* MnFe6Ge6 (manganese iron germanide) (space group P6/mmm), (10-11) facet, 11.3 Å film: DFT (PBEsol) mean distance to the nearest neighbour 2.422 Å, distance between the film's outermost nuclei 10.19 Å, shortest distance between two atoms 2.299 Å
* (100)-oriented Cu2NiAsS4 surface (space group I-42m), 10.4 Å film: DFT (r2SCAN) mean distance to the nearest neighbour 2.211 Å, distance between the film's outermost nuclei 10.48 Å, shortest distance between two atoms 2.156 Å
* Zr4NiBi2 intermetallic (space group I4/mcm), (101) facet, 9.2 Å film: DFT (r2SCAN) mean distance to the nearest neighbour 2.704 Å, distance between the film's outermost nuclei 8.189 Å, shortest distance between two atoms 2.462 Å
* Hf2Ti3Ge4 (hafnium titanium germanide) (space group P21/c), (010) facet, 10.3 Å film: DFT (r2SCAN) mean distance to the nearest neighbour 2.597 Å, distance between the film's outermost nuclei 9.119 Å, shortest distance between two atoms 2.533 Å
* NbRh8 intermetallic (space group I4/mmm), (001) facet, 7.6 Å film: DFT (r2SCAN) mean distance to the nearest neighbour 2.612 Å, distance between the film's outermost nuclei 5.617 Å, shortest distance between two atoms 2.581 Å
* WMoS4 (space group Cmm2), sheet, 1 layer: r²SCAN+D3(BJ) mean distance to the nearest neighbour 2.401 Å, height between the outermost atoms 3.117 Å, lattice constant a 3.172 Å, lattice constant b 5.495 Å
* (11-20)-oriented Ca2Cu2PAs surface (space group P-6m2), 4.1 Å film: DFT (r2SCAN) mean distance to the nearest neighbour 2.436 Å, distance between the film's outermost nuclei 2.177 Å, shortest distance between two atoms 2.217 Å
* MoRu2Al intermetallic (space group P4/mmm), (110) facet, 6.3 Å film: DFT (r2SCAN) mean distance to the nearest neighbour 2.557 Å, distance between the film's outermost nuclei 4.599 Å, shortest distance between two atoms 2.538 Å
* CsVS3 (cesium vanadium sulfide) (space group P-1), (100) facet, 10.3 Å film: DFT (PBEsol) mean distance to the nearest neighbour 2.401 Å, distance between the film's outermost nuclei 8.882 Å, shortest distance between two atoms 2.104 Å
* Ba2ThCu2Se5 (barium thorium copper selenide) (space group C2/m), (010) facet, 8.4 Å film: hybrid DFT (HSE06) mean distance to the nearest neighbour 2.621 Å, distance between the film's outermost nuclei 7.479 Å, shortest distance between two atoms 2.354 Å
* MgZn2O3 (magnesium zinc oxide) (space group P-3m1), (10-10) facet, 7.8 Å film: hybrid DFT (HSE06) mean distance to the nearest neighbour 1.875 Å, distance between the film's outermost nuclei 7.515 Å, shortest distance between two atoms 1.773 Å
* BaCaAu2 intermetallic (space group P4/mmm), (110) facet, 5.3 Å film: DFT (r2SCAN) mean distance to the nearest neighbour 2.998 Å, distance between the film's outermost nuclei 3.043 Å, shortest distance between two atoms 2.887 Å
* Ti5ZnGa2 intermetallic (space group I4/mmm), (100) facet, 4.0 Å film: DFT (r2SCAN) mean distance to the nearest neighbour 2.669 Å, distance between the film's outermost nuclei 2.082 Å, shortest distance between two atoms 2.595 Å
* IrRh2Zn intermetallic (space group I4/mmm), (100) facet, 3.8 Å film: DFT (r2SCAN) mean distance to the nearest neighbour 2.547 Å, distance between the film's outermost nuclei 2.621 Å, shortest distance between two atoms 2.521 Å
* Ti2Sn intermetallic (space group Cmcm), (001) facet, 11.1 Å film: DFT (r2SCAN) mean distance to the nearest neighbour 2.837 Å, distance between the film's outermost nuclei 9.063 Å, shortest distance between two atoms 2.794 Å
* Ba2ScO4 (barium scandium oxide) (space group I4/mmm), (001) facet, 6.6 Å film: DFT (r2SCAN) mean distance to the nearest neighbour 2.294 Å, distance between the film's outermost nuclei 4.199 Å, shortest distance between two atoms 2.081 Å